formula	case	theory	remark	result
atomic H coadsorbed with 7.1 preadsorbed NH per nm² on Mo(110)	1.12 nm² cell	rev-vdW-DF2	the layer has a lower arrangement that the search missed; the search may have missed a lower arrangement of the layer	net Bader charge on the adsorbate -0.44 e; work function change on adsorption -0.01 eV; highest harmonic wavenumber of the adsorbate 1181 cm-1
tricarbonyl(1,3-cyclohexadiene)ruthenium adsorbed on Ru(0001), with a quarter layer of O in hcp hollows (2×2)	coverage 0.99 per nm², intact	r2SCAN+rVV10	-	net Bader charge on the adsorbate -1.22 e; work function change on adsorption -1.04 eV
atomic H adsorbed on Si-terminated hexagonal MoSi2(10-11)	-	rev-vdW-DF2	-	net Bader charge on the adsorbate -0.57 e; work function change on adsorption (one adsorbate per 1.07 nm²) -0.12 eV; highest harmonic wavenumber of the adsorbate 1433 cm-1
SiH₂F adsorbed on the Rh(111) surface	-	rev-vdW-DF2	some starts fell apart, so it may be short-lived	net Bader charge on the adsorbate 0.28 e; work function change on adsorption (one adsorbate per 1.01 nm²) 0.10 eV; highest harmonic wavenumber of the adsorbate 2108 cm-1
SiI₄/α-Al₂O₃(0001) (clean surface)	coverage 0.73 per nm², intact	r2SCAN+rVV10	at best metastable, as a reacted form is lower in r2SCAN+rVV10	net Bader charge on the adsorbate 0.06 e; vacuum level shift on adsorption -0.90 eV
star-C4 adsorbed on Al-terminated RuAl(100)	star-C4: three bare carbon atoms around a fourth	rev-vdW-DF2	some starts fell apart, so it may be short-lived	net Bader charge on the adsorbate -4.33 e; work function change on adsorption (one adsorbate per 1.07 nm²) 0.49 eV; highest harmonic wavenumber of the adsorbate 1115 cm-1
MeCHO adsorbed on amorphous Si3N4 with 4.3 NH2 and 4.3 NH per nm²	coverage 0.86 per nm², intact	r2SCAN+rVV10	one small patch, and a learned potential made the glass; the surface is metastable, as it has a lower form; at best metastable, as a reacted form is lower in r2SCAN+rVV10	net Bader charge on the adsorbate -0.47 e; vacuum level shift on adsorption 0.11 eV
CHCCH adsorbate on IrSi(011) with Si termination, indexed with axes b < a < c	-	rev-vdW-DF2	-	net Bader charge on the adsorbate -1.48 e; work function change on adsorption (one adsorbate per 1.57 nm²) -0.20 eV; highest harmonic wavenumber of the adsorbate 3022 cm-1
CoCp(CO)2 adsorbed on bare Ge(100), with buckled dimers (p(2×2))	coverage 0.78 per nm², intact	r2SCAN+rVV10	-	net Bader charge on the adsorbate 0.28 e; vacuum level shift on adsorption -1.08 eV
XeF2 adsorbed on bare rutile SnO2(110)	coverage 0.78 per nm², intact	r2SCAN+rVV10	at best metastable, as a reacted form is lower in r2SCAN+rVV10	net Bader charge on the adsorbate 0.04 e; vacuum level shift on adsorption -0.66 eV
atomic F adsorbate on dimer-reconstructed Si(100)-(2×1) carrying one Br per dimer atom	coverage 0.85 per nm²	r2SCAN+rVV10	a bond of the surface opens	net Bader charge on the adsorbate -0.90 e; vacuum level shift on adsorption -0.05 eV; magnitude of the adsorbate's Hirshfeld spin moment 0.00 μB
HF adsorbed on a free monolayer of WS2	coverage 0.72 per nm², intact	r2SCAN+rVV10	-	net Bader charge on the adsorbate -0.03 e; vacuum level shift on adsorption 0.39 eV
Cl2 adsorbed on hydroxylated wurtzite ZnO(10-10), with 3.0 terminal OH, 3.0 bridging OH and 3.0 H2O per nm²	coverage 0.75 per nm², intact	r2SCAN+rVV10	-	net Bader charge on the adsorbate -0.23 e; vacuum level shift on adsorption 0.37 eV
cyclo[CCHCHCHCH] adsorbed on Si-terminated C54-TiSi2(111)	-	rev-vdW-DF2	the surface itself rearranges	net Bader charge on the adsorbate -1.17 e; work function change on adsorption (one adsorbate per 1.36 nm²) -0.34 eV; highest harmonic wavenumber of the adsorbate 3137 cm-1
SiH4 adsorbed on bare zinc-blende ZnS(110)	coverage 0.82 per nm², intact	r2SCAN+rVV10	-	net Bader charge on the adsorbate 0.03 e; vacuum level shift on adsorption -0.29 eV
SnCl₄ on low-cristobalite SiO₂(101) with OSiMe3 and OH densities of 2.4 and 2.4 per nm², respectively	coverage 0.61 per nm², intact	r2SCAN+rVV10	distant slab atoms move, so it may depend on the cell's size; one of several forms of this termination	net Bader charge on the adsorbate -0.02 e; vacuum level shift on adsorption 0.53 eV
methanol molecule adsorbed on the clean (101̄0) surface of GaN	coverage 1.01 per nm², intact	r2SCAN+rVV10	at best metastable, as a reacted form is lower in r2SCAN+rVV10	net Bader charge on the adsorbate 0.04 e; vacuum level shift on adsorption -0.90 eV
Zr(NEtMe)4 adsorbed on bare anatase TiO2(101)	coverage 0.52 per nm², intact	r2SCAN+rVV10	partly dissociated, with a bond stretched by over 18%	net Bader charge on the adsorbate 0.48 e; vacuum level shift on adsorption -1.01 eV
BI adsorbed on the Cu(111) surface	-	rev-vdW-DF2	-	net Bader charge on the adsorbate -0.08 e; work function change on adsorption (one adsorbate per 0.9 nm²) -0.14 eV; highest harmonic wavenumber of the adsorbate 734 cm-1
Ti(N(CH3)2)2Cp adsorbed on Si-terminated TiSi(210) (axes b < c < a)	-	rev-vdW-DF2	-	net Bader charge on the adsorbate -0.08 e; work function change on adsorption (one adsorbate per 1.95 nm²) -0.74 eV; highest harmonic wavenumber of the adsorbate 3165 cm-1
TiCp adsorbed on Al-terminated Al3Ti(110)	-	rev-vdW-DF2	-	net Bader charge on the adsorbate 0.56 e; work function change on adsorption (one adsorbate per 1.4 nm²) -0.21 eV; highest harmonic wavenumber of the adsorbate 3154 cm-1
HexSH adsorbed on W(110), with half a layer of O in threefold hollows (2×1)	coverage 0.88 per nm², intact	r2SCAN+rVV10	at best metastable, as a reacted form is lower in r2SCAN+rVV10	net Bader charge on the adsorbate 0.01 e; work function change on adsorption -1.19 eV
Ni(acac)2 adsorbed on Al/Ni-terminated NiAl(110) precovered with 12.2 Al per nm²	1.64 nm² cell, acac: acetylacetonate	rev-vdW-DF2	an adsorbed state may be short-lived	net Bader charge on the adsorbate -4.86 e; work function change on adsorption -0.71 eV; highest harmonic wavenumber of the adsorbate 3063 cm-1
hexafluoroacetylacetone (enol) adsorbed on θ-TaN(0001), with a full layer of NH in the places of the next N	coverage 1.12 per nm², intact	r2SCAN+rVV10	an idealized termination	net Bader charge on the adsorbate -0.30 e; work function change on adsorption 1.03 eV